First-principles data

1. abstraction reaction YCl₃ + CH₃ → YCl₂ + CH₃Cl in the gas phase: ωB97M-V//ωB97X-D3(BJ) (remark: this method missed its lab check on transition metals' reaction enthalpies) ΔrH(298 K) 161.8 kJ mol⁻¹, free enthalpy of reaction ΔrG at 100 °C and 1 bar 158.5 kJ mol⁻¹, free enthalpy of reaction ΔrG at 200 °C and 1 bar 157.6 kJ mol⁻¹, free enthalpy of reaction ΔrG at 300 °C and 1 bar 156.9 kJ mol⁻¹, free enthalpy of reaction ΔrG at 400 °C and 1 bar 156.3 kJ mol⁻¹
2. the gas-phase protolysis TiI4 + CH3CH2OH → Ti(CH3CH2O)I3 + HI: CCSD(T)//ωB97X-D3(BJ) (remark: the same calculation in ωB97M-V missed its lab check on transition metals' reaction enthalpies) ΔrH(298 K) -25.9 kJ mol⁻¹